First-principles data

* trigonal SnWSe₄ (P3m1): rSCAN (remark: doubtful: it includes the strain energy of another functional's geometry) formation energy from the elements -0.27 eV atom⁻¹
* trigonal Zn₅CuTe₆ (P3m1): PBE formation energy from the elements -0.37 eV atom⁻¹
* monoclinic Pb₂OF₂ (C2/m): r2SCAN+rVV10 formation energy from the elements -2.04 eV atom⁻¹
* orthorhombic Al₆CoRh₃Ru₂ (Pmmm): MACE-MPA-0 (machine-learned potential) formation energy from the elements -0.89 eV atom⁻¹
* orthorhombic SnZnMgSe₄ (Ama2): PET-OMAD-S+D3(BJ) (machine-learned potential) formation energy from the elements -0.60 eV atom⁻¹
* ZnY2Se4 (Fd-3m): PET-OMat-S (machine-learned potential) formation energy from the elements -1.52 eV atom⁻¹
* In2GaN3 (Imm2): PBE (remark: doubtful: it includes the strain energy of another functional's geometry) formation energy from the elements -0.05 eV atom⁻¹
* Li2GeO3 (Cmc21): PBE formation energy from the elements -1.93 eV atom⁻¹
* trigonal AlGa₂AsSb₂ (P3m1): PBEsol formation energy from the elements -0.19 eV atom⁻¹
* rhombohedral strontium nitride iodide (R3̄m): LDA (remark: doubtful: it includes the strain energy of another functional's geometry) formation energy from the elements -1.45 eV atom⁻¹
* Y3Ga8 (Immm): r2SCAN formation energy from the elements -0.63 eV atom⁻¹
* orthorhombic Co₂Sc₃Ge₃ (Cmcm): PBE formation energy from the elements -0.74 eV atom⁻¹